- C$_{12}$H$_{10}$Cl$_2$NNaO$_5$ (space group P$\bar{1}$): r2SCAN+rVV10 elastic constant (C44) 8.1 GPa, elastic constant (C55) 10.0 GPa, elastic constant (C66) 16.4 GPa, elastic constant (C14) -4.2 GPa, elastic constant (C15) 5.9 GPa, elastic constant (C16) -11.9 GPa
- Ca$_3$Sn$_2$O$_7$ (space group Cmc2$_1$): r2SCAN elastic constant (C11) 240 GPa, elastic constant (C12) 103 GPa, elastic constant (C13) 105 GPa, elastic constant (C22) 217 GPa, elastic constant (C23) 104 GPa, elastic constant (C33) 242 GPa
- Rb6InP3S14 (space group C2/c): r2SCAN+rVV10 elastic constant (C46) -0.3 GPa
- Li(O2)4 (space group R-3m): r2SCAN elastic constant (C11) 31.7 GPa, elastic constant (C12) 11.8 GPa, elastic constant (C13) 9.8 GPa, elastic constant (C33) 53.3 GPa, elastic constant (C44) 9.8 GPa, elastic constant (C14) -0.2 GPa
- La$_3$Ni$_2$Sn$_4$ (space group C2/m): r2SCAN elastic constant (C11) 100 GPa, elastic constant (C12) 70.6 GPa, elastic constant (C13) 32.2 GPa, elastic constant (C22) 126 GPa, elastic constant (C23) 43.3 GPa, elastic constant (C33) 131 GPa
- Ba$_2$CuF$_6$ (space group I4/mmm): r2SCAN elastic constant (C11) 113 GPa, elastic constant (C12) 50.8 GPa, elastic constant (C13) 50.0 GPa, elastic constant (C33) 87.3 GPa, elastic constant (C44) 33.7 GPa, elastic constant (C66) 22.1 GPa
- AgAuP$_3$ (space group C2/m): r2SCAN elastic constant (C11) 209 GPa, elastic constant (C12) 45.3 GPa, elastic constant (C13) 57.0 GPa, elastic constant (C22) 143 GPa, elastic constant (C23) 66.8 GPa, elastic constant (C33) 90.5 GPa
- La$_2$AlGe$_2$ (space group C2/m): r2SCAN elastic constant (C44) 66.2 GPa, elastic constant (C55) 29.7 GPa, elastic constant (C66) 37.1 GPa, elastic constant (C15) -12.4 GPa, elastic constant (C25) 3.2 GPa, elastic constant (C35) -6.3 GPa